F₆MgYb₂ (space group No. 14) by HSE06 => calculated band gap 2.31 eV
NPtTi₃ (space group No. 127) by r²SCAN+rVV10 => volume 13.5 Å³ per atom
Al₃Li₄Sc (space group No. 229) by r2SCAN => energy of formation -0.05 eV per atom
H₂Rb₃SbSn (space group No. 160) by HSE06 => calculated least direct gap 1.69 eV